First-principles data

| formula | case | theory | remark | result |
|---|---|---|---|---|
| a-InGaO (In:Ga = 1:1) | O atom (bonded to 2 In and 1 Ga; 3.27 Å from the defect) at an O vacancy (charge 0; the missing O was bonded to 1 In and 2 Ga; nearest metals In at 1.5 Å, Ga at 1.8 Å, Ga at 2.5 Å, Ga at 3.0 Å and Ga at 3.6 Å) | LAK on r2SCAN geometries | such values missed their lab check; a learned potential made the glass | oxygen-17 quadrupolar coupling C_Q 4.30 MHz |
| a-InGaO (In:Ga = 2:1) | O atom (bonded to 3 In and 1 Ga; 3.71 Å from the defect) at interstitial H (charge -1; as a hydroxyl; nearest metals In at 2.8 Å, In at 2.8 Å, In at 3.0 Å, In at 3.0 Å and In at 3.2 Å) | HSE06 on r2SCAN geometries | such values missed their lab check; a learned potential made the glass; metals trap two of the electrons, and in HSE06 such forms are almost never as stable as charge +1; includes a lasting rearrangement of the glass | oxygen-17 quadrupolar coupling C_Q 1.52 MHz |
| amorphous indium gallium zinc oxide with an atomic ratio of In:Ga:Zn = 1:4:1 | O atom (bonded to 2 In and 1 Ga at 1.84 to 2.21 Å), defect-free, melt-quenched sample 6 | r²SCAN | such values missed their lab check; a learned potential made the glass | oxygen-17 quadrupolar coupling C_Q 4.75 MHz; ηQ 0.74 |
| amorphous In-Ga oxide (In:Ga = 1:2) | O atom (bonded to 2 In and 1 Ga; 3.94 Å from the defect) at interstitial H (charge +1; as a hydroxyl; nearest metals In at 2.5 Å, In at 2.5 Å, In at 2.7 Å, Ga at 2.7 Å and Ga at 2.7 Å) | LAK on r2SCAN geometries | such values missed their lab check; a learned potential made the glass | oxygen-17 quadrupolar coupling C_Q 3.54 MHz |